According to r2SCAN+rVV10, MoCl5 adsorbed on a full inhibitor layer of butylphosphonic acid (bound by BuPO3H2 → PC4H10O3* + ½ H2; 5.4 per nm²) on clean W(110) surface (simulation cell cross-section 1.48 nm²) (remark: the adsorbed precursor is ionized, so this holds only at about one per cell) has a nearest-neighbour distance from the molecule's Cl to inhibitor H of 2.72 Å, a height of the precursor Mo atom above the topmost heavy atom of the undisturbed layer of 2.0 Å and a Q$_{Bader}$(adsorbate) of -0.74 e.